Calculated properties

According to PBEsol, ordered Mg$_{0.5}$Cd$_{0.5}$In$_2$O$_4$ [F$\bar{4}$3m] (ε = -3% along [110], all other strain components zero) has a mean distance to the closest neighbouring atom of 2.107 angstrom, a smallest first-neighbour distance of oxygen of 2.029 angstrom and a longest O–neighbour distance in the first coordination sphere of 2.199 angstrom. At the PBEsol level, a sheet of BiP shows a mean distance to the closest neighbouring atom of 2.462 angstrom, a thickness between the outermost atoms of 2.915 angstrom, a unit-cell edge length a of 4.406 angstrom, a b-axis lattice constant of 12.22 angstrom and a ⟨d⟩ from the Bi site to its 3 NNs of 2.869 angstrom. At the PBEsol level, iron palladium boride (FePdB$_2$) [I$\bar{4}$m2] (at the lattice parameters of FeCoB$_2$) shows a mean distance to the closest neighbouring atom of 1.900 angstrom and a ⟨d⟩ from the Pd site to its 7 NNs of 2.212 angstrom. According to PBE, a two-dimensional (2D) nanosheet of ordered Zr$_{0.5}$Ti$_{0.5}$SbBr has a mean distance to the closest neighbouring atom of 2.723 angstrom, a thickness between the outermost atoms of 4.045 angstrom, a unit-cell edge length a of 3.316 angstrom, a b-axis lattice constant of 6.808 angstrom and a ⟨d⟩ from the Sb site to its 3 NNs of 2.926 angstrom. According to PBEsol, alpha-quartz-type GaAsO4 [P3121] (-2.4% uniaxial strain along [11-20], other dimensions held) has a mean distance to the closest neighbouring atom of 1.728 angstrom, a smallest first-neighbour distance of gallium of 1.832 angstrom and a longest Ga–neighbour distance in the first coordination sphere of 1.844 angstrom. According to PBE, ordered Ba$_{0.5}$Sr$_{0.5}$HfO$_3$ [Pmm2] ((100) biaxial strain, ε$_∥$ = +3%, ε$_⊥$ = 0) (remark: doubtful) has a mean distance to the closest neighbouring atom of 2.250 angstrom. According to PBE, WCr3O8 [Pm] (-1.5% biaxial strain in the (001) plane, other dimensions held) has a mean distance to the closest neighbouring atom of 1.896 angstrom, a smallest first-neighbour distance of oxygen of 1.835 angstrom and a longest O–neighbour distance in the first coordination sphere of 2.087 angstrom. According to PBE, magnesium copper zinc oxide (MgCuZn$_4$O$_6$) [P3m1] ((0001) biaxial strain, ε$_∥$ = +3%, ε$_⊥$ = 0) has a mean distance to the closest neighbouring atom of 2.034 angstrom, a smallest first-neighbour distance of oxygen of 2.022 angstrom and a longest O–neighbour distance in the first coordination sphere of 2.075 angstrom. According to PBEsol, a two-dimensional (2D) nanosheet of AsSSbTe$_2$ (ε$_{biax}$ = +3% in plane) has a mean distance to the closest neighbouring atom of 2.811 angstrom, a thickness between the outermost atoms of 6.672 angstrom, a smallest first-neighbour distance of sulfur of 2.696 angstrom and a longest S–neighbour distance in the first coordination sphere of 2.696 angstrom. According to r²SCAN, Nb2CuAl [Pmmm] (+1% biaxial strain in the (001) plane, other dimensions held) has a mean distance to the closest neighbouring atom of 2.749 angstrom, a smallest first-neighbour distance of aluminum of 2.769 angstrom and a longest Al–neighbour distance in the first coordination sphere of 2.859 angstrom. According to PBEsol, a two-dimensional (2D) nanosheet of I$_6$SbSc has a mean distance to the closest neighbouring atom of 2.883 angstrom, a thickness between the outermost atoms of 3.380 angstrom, a unit-cell edge length a of 7.349 angstrom and a ⟨d⟩ from the Sc site to its 6 NNs of 2.866 angstrom. According to PBEsol, CsW3O9 [P6/mmm] (+1% uniaxial strain along [0001], other dimensions held) has a mean distance to the closest neighbouring atom of 2.031 angstrom, a smallest first-neighbour distance of cesium of 3.342 angstrom and a longest Cs–neighbour distance in the first coordination sphere of 4.185 angstrom. According to PBE+D3(BJ), V3ZrSe6Te2 [Pm] (on the lattice of Hf3ZrSe6Te2) has a mean distance to the closest neighbouring atom of 2.576 angstrom and a ⟨d⟩ from the V site to its 6 NNs of 2.621 angstrom. According to r²SCAN+D3(BJ), PdPtS$_2$Te$_2$ [Pm] ((001) biaxial strain, ε$_∥$ = +1.6%, ε$_⊥$ = 0) has a mean distance to the closest neighbouring atom of 2.533 angstrom, a smallest first-neighbour distance of sulfur of 2.463 angstrom and a longest S–neighbour distance in the first coordination sphere of 2.602 angstrom. According to PBE, YZnIn intermetallic [Imma] (ε = +3% along [010], all other strain components zero) has a mean distance to the closest neighbouring atom of 2.994 angstrom, a smallest first-neighbour distance of indium of 2.894 angstrom and a longest In–neighbour distance in the first coordination sphere of 3.427 angstrom. According to PBE, wurtzite AsIn ((0001) biaxial strain, ε$_∥$ = -4.5%, ε$_⊥$ = 0) has a mean distance to the closest neighbouring atom of 2.594 angstrom, a smallest first-neighbour distance of indium of 2.594 angstrom and a longest In–neighbour distance in the first coordination sphere of 2.624 angstrom.